Calculated properties

Q: What does DD-PBE0 give for hydrogen interstitial defect in a-In-Ga-O, In/Ga = 2/1 (180-atom model no. 4) (remark: a learned potential made the glass; not checked against measurements)?
A: The energy below the CB edge at which the formation energies of the most stable +1 site and the most stable -1 site cross (hydride only for charge -1) is -0.54 eV and the (+1/-1) charge transition level below the conduction band minimum, between the most stable site of each charge state is -0.37 eV.

Task: estimate the ωB97M-V//ωB97X-D3(BJ) result for the gas-phase reaction TaCl2I⁻ → TaCl2⁻ + I (remark: not checked against measurements; a ground state's spin is unsure).
Answer: dissociation energy D_0 3.21 eV

Task: estimate the r2SCAN result for the point defect Zr(Hf) in ferroelectric orthorhombic HfO2.
Answer: Bader charge of the Zr atom in charge state 0 2.70 e and Bader charge of the Zr atom in charge state -4 1.98 e

Task: estimate the PBEsol (partly with r²SCAN force constants) + T-matrix and Boltzmann transport result for the point defect Hf(Ge) in diamond-cubic Ge (Fd-3m) (zero net charge, vacancy-interstitial-type complex with hafnium off-center, concentration 1x10^20 cm^-3) (remark: the same calculation in r2SCAN missed its lab check; rough, as its electronic state depends on the k-points; the host's gap nearly or wholly closes in this functional; rough, as an atom is too loosely held to be harmonic; sensitive to a small gap between the defect's levels).
Answer: lattice thermal conductivity κL at room temperature in the mass-only approximation for defect scattering 35.9 W/(m·K) and κ_lat at room temperature with the defect modeled as a pure force-constant perturbation 10.5 W/(m·K)